{"formula": "TlYO", "sg": "P4/nmm", "xc": "r2SCAN+rVV10", "calculated electronic band gap [eV]": 0.0}
{"formula": "3R-LaCuO2", "xc": "HSE06", "high-frequency dielectric constant ε∞": 4.00, "lowest optical phonon frequency at Γ [cm^-1]": 116, "highest optical phonon frequency for q → 0 including the nonanalytic term [cm^-1]": 697}
{"formula": "MgPd2Ag", "sg": "Fm-3m", "xc": "r²SCAN", "intrinsic resistivity at 300 K [μΩ cm]": 4}
{"formula": "Li2CoBeP2", "sg": "P-4m2", "xc": "r²SCAN", "largest local moment [μB]": 0.94, "μ0M [T]": 0.00, "Fermi-level spin polarization magnitude [%]": 0.0, "ferromagnetic stabilization energy relative to the lowest competing magnetic order [meV per magnetic atom]": -17.6}
{"formula": "3R-AgRhO2", "xc": "r2SCAN+rVV10", "magnetic moment [μ_B/atom]": 0.0}
{"formula": "InSBr", "sg": "Pmmn", "xc": "HSE06", "calculated lowest direct bandgap [eV]": 2.63}
{"formula": "Sc2TiN3", "sg": "P-3m1", "case": "wavelength: 633, thickness: 10", "xc": "PBEsol", "b*": 0.00, "chroma": 6, "α_sol (flat surface) [%]": 56, "daylight transmittance at a film thickness of 10 nm [%]": 62, "bandwidth of hyperbolic dispersion [eV]": 0.16, "difference in reflectivity between polarization directions at a wavelength of 633 nm [points]": 1}
{"formula": "Ba5Ga5Bi", "sg": "P-6m2", "xc": "r²SCAN", "magnetic moment [μ_B/atom]": 0.0}
{"formula": "Sr2VN3", "sg": "C2/c", "xc": "r2SCAN+rVV10", "V/N [A^3/atom]": 16}
{"formula": "NaZnP", "sg": "F-43m", "xc": "r²SCAN", "calculated lowest direct bandgap [eV]": 1.08}
{"formula": "Ca4SbBr5", "sg": "C2/m", "xc": "HSE06", "calculated lowest direct bandgap [eV]": 2.06}
{"formula": "Sb2Te", "sg": "C2/c", "xc": "r2SCAN+D4", "V/N [A^3/atom]": 32}